{"formula": "TiTa", "sg": "Cmmm", "case": "(100) face, d_slab = 9.7 Å", "xc": "optB86b-vdW", "density of states within about 0.2 eV of the Fermi level [states/eV per atom]": 1.556}
{"formula": "EuRh₂As₂", "sg": "I4/mmm", "xc": "DFT-r2SCAN", "density of states within about 0.2 eV of the Fermi level [states/eV per atom]": 0.721, "spin polarisation near the Fermi level [%]": 22.75, "largest spin moment on one atom [μB]": 6.470}
{"formula": "NiZnInSb", "sg": "P3m1", "case": "(11-20) surface, 6.4 Å film", "xc": "DFT-PBE", "density of states within about 0.2 eV of the Fermi level [states/eV per atom]": 0.672}
{"formula": "ScZn₂", "sg": "I4₁/amd", "case": "(001) face, d_slab = 17.7 Å", "xc": "DFT (LDA)", "density of states within about 0.2 eV of the Fermi level [states/eV per atom]": 0.753}
{"formula": "ordered Hf₀.₅Zr₀.₅C", "sg": "P4/mmm", "case": "(110) face, d_slab = 9.3 Å", "xc": "PW91", "density of states within about 0.2 eV of the Fermi level [states/eV per atom]": 0.148}
{"formula": "VNi₂", "case": "thin (001)-oriented layer, thickness ≈ 8 Å, Ag substituted for the outermost Ni", "xc": "DFT-PBEsol", "density of states within about 0.2 eV of the Fermi level [states/eV per atom]": 0.863}
{"formula": "tetragonal tungsten disilicide", "sg": "I4/mmm", "case": "(110) face, d_slab = 6.8 Å", "xc": "DFT-PBE", "density of states within about 0.2 eV of the Fermi level [states/eV per atom]": 0.702}
{"formula": "YIn₃", "case": "thin (111)-oriented layer, thickness ≈ 10 Å, Mg substituted for the outermost In", "xc": "WC", "remark": "doubtful", "density of states within about 0.2 eV of the Fermi level [states/eV per atom]": 0.784}